Crystal; System; Method; Remark; Result
a-Al2O3 slab with 7.2 surface OH per nm²; "reaction O-[C4H11Si]* + MoCl5 → O-MoCl4* + [C4H11Si]Cl at a full inhibitor layer of butylsilane (bound by SiH3(nBu) + H* → SiC4H11* + H2; 2.7 per nm²), 1.11 nm² surface unit cell"; rev-vdW-DF2//r2SCAN+rVV10; "not checked against measurements; one patch of a glass that a learned potential made; the slab has a lower form"; reaction energy to the adsorbed products, relative to the separated reactants -0.82 eV
hydrogen-passivated silicon (001) surface with 2×1 periodicity; reaction SiHSiH3(g) + H* → SiH2(SiH3)* (insertion in a surface bond) at a surface Ge atom next to Ge, surface cell area 2.36 nm²; HSE06-D3(BJ)//r2SCAN+rVV10; "not checked against measurements; a structure isn't fully relaxed"; reaction energy relative to the separated reactants -3.25 eV
CuCl2(001) surface; ligand transfer Cl* + H(Me2amd) → Me2amd* + HCl (Me2amd = N,N'-dimethylacetamidinate), which hands Me2amd to a top Cu atom (originally bonded to 4 Cl), surface unit cell of 1.67 nm²; RPBE//r2SCAN+rVV10; "not checked against measurements; a lower magnetic state may exist; a surface atom is also pulled from its site; its electronic state is in doubt; the product has a lower form"; "ΔE_rxn (separated reactants → separated products) 1.09 eV; desorption energy of the gaseous reaction product -0.28 eV"
*AlH2Cl → *AlHCl + *H on the Al/Ir-terminated IrAl(110) facet; -; rev-vdW-DF2; "this method puts whole depositions too far uphill; a bond is so stretched that an adsorbate may be little more than its pieces"; reaction energy with each species adsorbed separately -0.25 eV
transfer of one chlorine atom from adsorbed Al(N(CH3)2)Cl2 to the Al/Co-terminated CoAl(110) surface leaving adsorbed Al(N(CH3)2)Cl; -; rev-vdW-DF2; this method puts whole depositions too far uphill; reaction energy with each species adsorbed separately -0.26 eV
the reaction CH3NC(CH3)NCH* → CH3CNCH3* + HCN* on Ru(10-11); -; rev-vdW-DF2; not checked against measurements; reaction energy with each species adsorbed separately -0.47 eV
bare molybdenum(110); "reaction Mo(CO)6 → Mo(CO)5* + CO* at a full inhibitor layer of trimethoxy(propyl)silane (bound by Si(nPr)(OMe)3 → SiC5H13O2* + CH2O* + ½ H2; 2.0 per nm²), less one molecule per cell,, 1.54 nm² surface unit cell"; rev-vdW-DF2//r2SCAN+rVV10; "not checked against measurements; the inhibitors move aside, over an unknown barrier"; reaction energy to the adsorbed products, relative to the separated reactants -5.33 eV
reaction CoCp(CO)* → Co(CO)* + (Cp)* on Si-terminated CoSi2(111); -; rev-vdW-DF2; this method puts whole depositions too far uphill; reaction energy with each species adsorbed separately -0.32 eV
decomposition of surface-bound CH3N(CH3)CH2CN(CH3)CH3 to surface-bound CH3N(CH2)CH2CN(CH3)CH3 and hydrogen adatom on Ni(111); -; optB88-vdW//rev-vdW-DF2; not checked against measurements; reaction energy with each species adsorbed separately -0.04 eV
reaction Ti(CH3CH(CH3)O)4(NH3)* → Ti(CH3CH(CH3)O)4* + NH3* on N/Ti-terminated TiN(100); -; r2SCAN+rVV10//rev-vdW-DF2; this method puts whole depositions too far uphill; reaction energy with each species adsorbed separately -0.30 eV
SiHF3_ad → SiHF2_ad + F_ad on δ-Ni2Si (100) (Ni-terminated, axes b < a < c); -; RPBE//rev-vdW-DF2; not checked against measurements; reaction energy with each species adsorbed separately 0.17 eV
decomposition of surface-bound CH3CHCHCH2 to surface-bound CH2CHCHCH2 and hydrogen adatom on Rh(211); -; r2SCAN+rVV10//rev-vdW-DF2; "not checked against measurements; the slab's lower magnetic state isn't used"; reaction energy with each species adsorbed separately -0.46 eV
WBr5* + AlH3* → AlH3Br* + WBr4* on W(110); -; r2SCAN+rVV10//rev-vdW-DF2; this method puts whole depositions too far uphill; reaction energy with each species adsorbed separately -0.98 eV
surface reaction PtO(acac)(ads) → Pt(acac)(ads) + O(ads) on Pt(111); acac: acetylacetonate; RPBE//rev-vdW-DF2; this method puts whole depositions too far uphill; reaction energy with each species adsorbed separately -0.71 eV
a-SiO2 slab with 4.1 surface OH per nm²; "reaction [C4H12NSi]* + Ru(chd)(CO)3 → [C4H12NSi]Ru(chd)(CO)2* + CO (Ru(chd)(CO)3 = tricarbonyl(1,3-cyclohexadiene)ruthenium) at a full inhibitor layer of bis(dimethylamino)dimethylsilane (bound by SiMe2(NMe2)2 + H* → SiC4H12N* + C2H7N; 2.1 per nm²), 1.45 nm² surface unit cell"; r2SCAN+rVV10; "not checked against measurements; one patch of a glass that a learned potential made; the separated products may be too high; the slab has a lower form"; ΔE_rxn (separated reactants → separated products) 0.73 eV
glassy TiO2; reaction Ti-O + HF → Ti-F + H-O of one molecule with one Ti-O bond, lowest value found among bonds of this type; rev-vdW-DF2 on r2SCAN+rVV10 geometries; "the same calculation in r2SCAN+rVV10 missed its lab check on reaction energies; a learned potential made the glass; the search is unsure in glasses with a metal; the attacked bond doesn't fully break"; energy change on reaction, starting from the free gas and the gas-free glass (negative when favoured) -1.10 eV